Calculated properties

With r2SCAN+rVV10, we obtain for W_Hf near the a-HfO2/monolayer WS2 interface (5.7 Å deep in the a-HfO2 layer measured from interface 1, bonded to 6 O) (remark: one site in one model; the same calculation in HSE06 missed its lab check) an effective electron correlation energy, U_eff, of the defect in charge state +1 of 0.59 eV.
Calculations on V_As near the In0.5Ga0.5As/InP(001) interface, with the In0.5Ga0.5As pseudomorphic (in the In0.5Ga0.5As, 9.6 Å away from interface 2, site bonded to 2 gallium and 2 indium atoms) with r2SCAN (remark: one site in one model; not converged with the cell's size; the same calculation in HSE06 missed its lab check) yield an effective electron correlation energy, U_eff, of the defect in charge state 0 of -0.06 eV and an effective electron correlation energy, U_eff, of the defect in charge state -1 of 0.40 eV.
With HSE06, we obtain for an As vacancy near the interface of pseudomorphic In0.5Ga0.5P on GaAs(001) (2.1 Å into the GaAs from interface 1, at a site bonded to 4 Ga) (remark: one site in one model; this method missed its lab check) an effective electron correlation energy, U_eff, of the defect in charge state +2 of -0.31 eV, an effective electron correlation energy, U_eff, of the defect in charge state +1 of 1.01 eV and an effective electron correlation energy, U_eff, of the defect in charge state 0 of -0.07 eV.
With HISS, we obtain for In substituting for As near the interface between HfO2 and In-terminated InAs(001) (1.1 Å into the InAs from interface 2, the lower cation-terminated (001) face of InAs against HfO2, at a site bonded to 4 In) (remark: one site in one model; includes a wider rearrangement of the stack; its depth differs with its charge; the same calculation in HSE06 missed its lab check) an effective electron correlation energy, U_eff, of the defect in charge state 0 of 0.39 eV.
With HISS, we obtain for an O vacancy in the near-interface region of SiO2 on strained Si0.75Ge0.25(110) (matched to Si) (2.6 Å deep in the a-SiO2 layer measured from interface 2, bonded to 2 Si) (remark: one site in one model; the carrier is trapped on other atoms nearby; its rebonding leaves an atom further out short of a bond; the same calculation in HSE06 missed its lab check) an effective electron correlation energy, U_eff, of the defect in charge state +1 of -1.14 eV.
Calculations on O_i near the a-SiO2/a-InGaZnO4 interface (site 4.7 Å into a-InGaZnO4 as measured from interface 1, bonding partners 1 In + 1 O + 1 Zn and 1 Ga + 1 In + 1 Zn in charge states +2 and -2, respectively) with HSE06 (remark: one site in one model; not converged with the cell's size; its depth differs with its charge; this method missed its lab check) yield an effective electron correlation energy, U_eff, of the defect in charge state +1 of 0.21 eV and an effective electron correlation energy, U_eff, of the defect in charge state 0 of 1.29 eV.
Calculations on H_i near the interfaces of the HfO2/SiO2/Si(110) stack (1.2 Å into the Si from interface 1, the upper (110) face of Si against SiO2, bonded to 1 O at charge +1, bonded to 1 Si at charge -1) with r2SCAN (remark: one site in one model; its depth differs with its charge; the same calculation in HSE06 missed its lab check) yield an effective electron correlation energy, U_eff, of the defect in charge state 0 of 0.12 eV.
With TASK, we obtain for As at the Ga site near the GaAs(110) interface with HfO2 on top (interface 2, lower (110) surface of GaAs adjoining HfO2: site 1.1 Å within GaAs, bonded to 3 As + 1 O) (remark: one site in one model; includes a wider rearrangement of the stack; not converged with the cell's size; the same calculation in HSE06 missed its lab check) an effective electron correlation energy, U_eff, of the defect in charge state 0 of 1.33 eV.
Calculations on a Ge vacancy near the interface of pseudomorphic Si on Si0.75Ge0.25(001) (7.5 Å into the Si0.75Ge0.25 from interface 1, at a site bonded to 2 Ge + 2 Si) with r2SCAN (remark: one site in one model; includes a wider rearrangement of the stack; the same calculation in HSE06 missed its lab check) yield an effective electron correlation energy, U_eff, of the defect in charge state +1 of 0.15 eV and an effective electron correlation energy, U_eff, of the defect in charge state 0 of 0.34 eV.
Calculations on an O vacancy near the interface of amorphous HfO2 on amorphous Al2O3 (5.0 Å into the amorphous Al2O3 from interface 1, at a site bonded to 3 Al) with r2SCAN (remark: one site in one model; includes a wider rearrangement of the stack; a lower state of another sort isn't counted; not converged with the cell's size; an unsure charge correction; a lower structure may be missing; the same calculation in HSE06 missed its lab check) yield an effective electron correlation energy, U_eff, of the defect in charge state +1 of -0.52 eV.
With HISS, we obtain for a C vacancy near the interface of SiO2 on the polar faces of 4H-SiC (model 3) (SiO2 on silicon-face (0001) 4H-SiC, site in the SiC 1.2 Å away from interface 1, with 4 nearest-neighbour Si) (remark: one site in one model; the defect moves or rebonds away from this site; the same calculation in HSE06 missed its lab check) an effective electron correlation energy, U_eff, of the defect in charge state +1 of -0.24 eV and an effective electron correlation energy, U_eff, of the defect in charge state 0 of 1.61 eV.
Calculations on H interstitial near the Si(001) interface with HfO2 (0.7 Å into the amorphous HfO2 from interface 1, the upper (001) face of Si against HfO2, bonded to 1 O at charge +1, bonded to 1 Hf + 1 Si at charge -1) with TASK (remark: one site in one model; its rebonding leaves an atom further out short of a bond; its depth differs with its charge; the same calculation in HSE06 missed its lab check) yield an effective electron correlation energy, U_eff, of the defect in charge state 0 of -2.43 eV.